Task: estimate the B3LYP-D4/C-PCM with no outer waters result for the aqueous [Fe(C₅H₁₁NO₂S)(OH)(H₂O)₄]²⁺ ion (octahedral, sextet, ligand bound by 1 carboxyl O, protonated at amine N; ligand, in any protonation state: L-methioninate).
Answer: Fe–O(carboxyl) distance 2.052 Å, Fe–O distance to the hydroxido ligand 1.835 Å, shortest Fe–Ow bond distance 2.077 Å and longest Fe–water bond distance 2.130 Å